DFT results

At the r²SCAN level, a Ga atom (neighbours O at 1.86, 1.90, 1.99 and 2.11 Å; nearest metal Ga at 2.92 Å; 1.92 Å from the defect) with the most spin in its sphere at an O vacancy with one H 3.1 Å away (charge 0; as H on metal; the missing O was bonded to 1 In and 2 Ga; the metals nearest to the vacant site are Ga at 1.9 Å, Ga at 2.2 Å, In at 2.2 Å, Ga at 2.6 Å and Ga at 3.5 Å) in amorphous ternary oxide containing indium and gallium in a mole ratio of 1 to 1 (remark: a learned potential made the glass; it may ionize in a larger cell; this form is never the stable one in HSE06) shows a local s spin magnetization inside the PAW sphere of 0.097 electrons, a p contribution to the atom's net spin in its projector augmented-wave (PAW) sphere of 0.088 electrons and a spin-up minus spin-down d occupation in the atom's PAW sphere of 0.004 electrons. At the LAK on r²SCAN geometries level, an H atom (neighbours Ga at 1.70 Å (which has 5 O), In at 1.88 Å (4 O); nearest O at 2.31 and 2.37 Å) at an O vacancy with one H 2.9 Å away (charge 0; as H on metal; the missing O was bonded to 3 In and 1 Ga; the metals nearest to the vacant site are In at 1.8 Å, In at 2.2 Å, Ga at 2.2 Å, In at 3.4 Å and In at 3.6 Å) in amorphous InGaZnO4 (a-InGaZnO4) (remark: a learned potential made the glass; it may ionize in a larger cell; this form is never the stable one in HSE06) shows a local s spin magnetization inside the PAW sphere of 0.035 electrons.